PET-OMat-S (machine-learned potential) gives TaMoN2 (tantalum molybdenum nitride) in P-6m2, #187 a shear modulus (Hill average) of 121.3 GPa, a Young's modulus (Hill average) of 322.1 GPa, an elastic constant C11 of 402.8 GPa, an elastic constant C12 of 219.1 GPa, an elastic constant C13 of 274.8 GPa and an elastic constant C33 of 508.0 GPa. PBE+D3(BJ) predicts that wurtzite InAs in P63mc (remark: doubtful) has a shear modulus (Hill average) of 23.87 GPa, a Young's modulus (Hill average) of 62.31 GPa, an elastic constant C11 of 87.00 GPa, an elastic constant C12 of 41.90 GPa, an elastic constant C13 of 29.37 GPa and an elastic constant C33 of 105.0 GPa. In experiments on InAs (F-43m), the shear modulus is 28 GPa and the Young's modulus is 74 GPa. MACE-MPA-0 (machine-learned potential) predicts that BeCo2O3 (beryllium cobalt oxide) in Imm2, #44 (remark: not the ground state) has a shear modulus (Hill average) of 38.78 GPa and a Young's modulus (Hill average) of 105.5 GPa. PET-MAD-S 1.6+D3(BJ) (machine-learned potential) predicts that Cd6S5Se in P3m1, #156 has a shear modulus (Hill average) of 14.02 GPa, a Young's modulus (Hill average) of 39.04 GPa, an elastic constant C11 of 80.73 GPa, an elastic constant C12 of 54.39 GPa, an elastic constant C13 of 45.55 GPa and an elastic constant C33 of 90.36 GPa. DFT-PBEsol predicts that InGaPSb in R3m, #160 (at 3 GPa) has a shear modulus (Hill average) of 31.91 GPa, a Young's modulus (Hill average) of 83.44 GPa, an elastic constant C11 of 123.2 GPa, an elastic constant C12 of 50.76 GPa and an elastic constant C13 of 42.45 GPa. MACE-MPA-0 (machine-learned potential) predicts that In2GaAl4P7 (indium gallium aluminum phosphide) in Imm2, #44 has a shear modulus (Hill average) of 40.55 GPa and a Young's modulus (Hill average) of 105.2 GPa. GFN1-xTB (tight binding) gives Ga4BAs5 in R3m, #160 a shear modulus (Hill average) of 31.83 GPa, a Young's modulus (Hill average) of 82.58 GPa, an elastic constant C11 of 109.4 GPa, an elastic constant C12 of 51.15 GPa, an elastic constant C13 of 38.33 GPa and an elastic constant C33 of 137.6 GPa. PET-OMat-S (machine-learned potential) predicts that La2V2O7 (lanthanum vanadium oxide) in Fd-3m, #227 has a shear modulus (Hill average) of 66.50 GPa, a Young's modulus (Hill average) of 176.3 GPa, an elastic constant C11 of 260.9 GPa, an elastic constant C12 of 121.9 GPa, an elastic constant C44 of 64.60 GPa and a Poisson's ratio (Hill average) of 0.325. PET-MAD-S 1.6 (machine-learned potential) predicts that V3PdCu3Zn intermetallic in P4mm, #99 has a shear modulus (Hill average) of 58.61 GPa, a Young's modulus (Hill average) of 155.7 GPa, an elastic constant C11 of 190.0 GPa, an elastic constant C12 of 136.2 GPa, an elastic constant C13 of 129.2 GPa and an elastic constant C33 of 189.5 GPa. rev-vdW-DF2 predicts that WMoTe4 (tungsten molybdenum telluride) in P-6m2, #187 has a shear modulus (Hill average) of 32.03 GPa, a Young's modulus (Hill average) of 75.94 GPa, an elastic constant C11 of 129.6 GPa, an elastic constant C12 of 28.64 GPa and an elastic constant C13 of 11.83 GPa. PET-MAD-S 1.6 (machine-learned potential) gives B3P2Sb in Imm2 a shear modulus (Hill average) of 126.4 GPa, a Young's modulus (Hill average) of 295.2 GPa, a Poisson's ratio (Hill average) of 0.168, a Vickers hardness (empirical estimate) of 19.09 GPa, a longitudinal speed of sound in a polycrystal of 8.453 km/s and a transverse speed of sound in a polycrystal of 5.341 km/s. GFN1-xTB (tight binding) predicts that Ga4Al3As7 in R3m has a shear modulus (Hill average) of 28.58 GPa, a Young's modulus (Hill average) of 74.15 GPa, a Poisson's ratio (Hill average) of 0.297, a Vickers hardness (empirical estimate) of 4.315 GPa, a longitudinal speed of sound in a polycrystal of 4.657 km/s and a transverse speed of sound in a polycrystal of 2.502 km/s. PET-OMat-S (machine-learned potential) predicts that Hf2Si2Ge3C in Fmm2, #42 has a shear modulus (Hill average) of 26.58 GPa and a Young's modulus (Hill average) of 72.11 GPa. GFN1-xTB (tight binding) gives CuPt-ordered GaAlAs2 in R3m a shear modulus (Hill average) of 28.98 GPa, a Young's modulus (Hill average) of 75.11 GPa, a Poisson's ratio (Hill average) of 0.296, a Vickers hardness (empirical estimate) of 4.375 GPa, a longitudinal speed of sound in a polycrystal of 4.722 km/s and a transverse speed of sound in a polycrystal of 2.542 km/s. PET-MAD-S 1.6 (machine-learned potential) gives Pb2ZnTe3 (lead zinc telluride) in I4/mmm, #139 a shear modulus (Hill average) of 15.97 GPa, a Young's modulus (Hill average) of 41.34 GPa, an elastic constant C11 of 54.15 GPa, an elastic constant C12 of 28.48 GPa, an elastic constant C13 of 12.31 GPa and an elastic constant C33 of 88.35 GPa. DFT-PBEsol predicts that CdZnTe2 (cadmium zinc telluride) in P3m1, #156 has a shear modulus (Hill average) of 17.87 GPa, a Young's modulus (Hill average) of 47.38 GPa, an elastic constant C11 of 68.66 GPa, an elastic constant C12 of 34.42 GPa and an elastic constant C13 of 28.54 GPa. DFT-PBE predicts that LaBiS3 (lanthanum bismuth sulfide) in P3m1, #156 has a shear modulus (Hill average) of 14.42 GPa, a Young's modulus (Hill average) of 39.68 GPa, an elastic constant C11 of 75.55 GPa, an elastic constant C12 of 48.12 GPa and an elastic constant C13 of 44.60 GPa. MACE-MPA-0 (machine-learned potential) gives Sc5In2N7 (scandium indium nitride) in R-3m, #166 a shear modulus (Hill average) of 114.6 GPa, a Young's modulus (Hill average) of 283.3 GPa, an elastic constant C11 of 380.7 GPa, an elastic constant C12 of 112.6 GPa, an elastic constant C13 of 83.01 GPa and an elastic constant C33 of 303.6 GPa. MACE-MPA-0 (machine-learned potential) predicts that ZrTiO2S2 in Cmmm has a shear modulus (Hill average) of 46.70 GPa and a Young's modulus (Hill average) of 122.0 GPa. SevenNet-l3i5 (machine-learned potential) predicts that Zn2ZrGeO6 in R3, #146 has a shear modulus (Hill average) of 75.57 GPa, a Young's modulus (Hill average) of 198.6 GPa, an elastic constant C11 of 314.9 GPa, an elastic constant C12 of 151.9 GPa, an elastic constant C13 of 116.6 GPa and an elastic constant C33 of 229.7 GPa. DFT-PBE gives BaPI in Cc a shear modulus (Hill average) of 9.08 GPa and a Young's modulus (Hill average) of 24.44 GPa. DFT (r2SCAN) gives trigonal tellurium in P3121, #152 (remark: doubtful: it relaxed to a cell whose proportions differ from the given one's by over 8%) a shear modulus (Hill average) of 11.47 GPa, a Young's modulus (Hill average) of 27.93 GPa, an elastic constant C11 of 20.97 GPa, an elastic constant C12 of 5.46 GPa and an elastic constant C13 of 17.03 GPa. Experiment gives it a shear modulus of 15.7 GPa (A8), a Young's modulus of 41 GPa, a C11 of 32.57 GPa (trigonal, single crystal, 298 K), a C12 of 8.6 GPa (trigonal, single crystal, constant electric field) and a C13 of 24.9 GPa (trigonal, single crystal, 298 K). MACE-MPA-0 (machine-learned potential) gives RuGe in P213 (on the lattice of RuSi) a shear modulus (Hill average) of 143.5 GPa, a Young's modulus (Hill average) of 377.1 GPa, an elastic constant C11 of 497.0 GPa, an elastic constant C12 of 257.6 GPa and an elastic constant C44 of 162.0 GPa. SevenNet-0 (machine-learned potential) predicts that CoAg2 intermetallic in P-3m1, #164 (remark: not the ground state) has a shear modulus (Hill average) of 27.81 GPa, a Young's modulus (Hill average) of 76.62 GPa, an elastic constant C11 of 195.2 GPa, an elastic constant C12 of 119.7 GPa, an elastic constant C13 of 61.43 GPa and an elastic constant C33 of 120.3 GPa.